Te on the W site (TeW) in WAs₂ (tungsten diarsenide) [#12] (1 out of 12) was studied in r²SCAN, where its substitutional energy equals 3.42 eV.
Mg substituting for Hf (15-fold site) in Hf5Ge3 [P63/mcm] (1 in 20) was studied in GGA-PBEsol, where its substitutional energy equals 1.11 eV.
Cu on the Pd site (CuPd) (4-fold site) in Pd₂Si (palladium silicide) [#157] (1 out of 18) was studied in LDA (remark: doubtful: it includes the strain energy of another functional's geometry), where its substitutional energy equals 0.89 eV.
Within vdW-DF2, Ti on the Zr site (TiZr) (site 2 of 2) in CaSc₂Zr₃N₆ [#2] (1 out of 9) (remark: doubtful: it includes the strain energy of another functional's geometry) is found to have a substitutional energy of 0.54 eV.